DFT results

Si(100)-2×1 fully terminated by H–Si–Si–H dimers, reaction Si-H* + Si2H6 → Si-SiH3* + SiH4 (ligand exchange on a hydrogen-ended surface), simulation cell of area 1.18 nm²
functional: rev-vdW-DF2//r²SCAN+rVV10
remark: not checked against measurements
adsorption energy before reaction (negative if bound): -0.40 eV
reaction energy (from the separated reactants to the separated products): -0.34 eV
reaction energy (from the separated reactants to the adsorbed products, before desorption): -0.51 eV
desorption energy of the gaseous product: 0.17 eV

α-cristobalite SiO₂(101) with a single-silanol density of 4.9 nm⁻², reaction O-H* + TiBr4 → O-TiBr3* + HBr (first ligand exchange), simulation cell of area 1.63 nm²
functional: RPBE//r²SCAN+rVV10
remark: not checked against measurements
adsorption energy before reaction (negative if bound): 0.30 eV
reaction energy (from the separated reactants to the separated products): 0.21 eV
reaction energy (from the separated reactants to the adsorbed products, before desorption): 0.23 eV
desorption energy of the gaseous product: -0.02 eV